Computed values

| crystal | symmetry | method | density [g/cm³] | energy above competing phases [meV/atom] | cohesive energy [eV/atom] | states at Fermi level [per eV per atom] |
|---|---|---|---|---|---|---|
| Al₁₅Cu₄GaLa₅ | I4, #79 | r2SCAN | 4.78 | -13 | 4.20 | 0.19 |
| N₂OTa₂ | Pmn2₁, #31 | r2SCAN | 11.75 | 42 | 7.47 | 0.01 |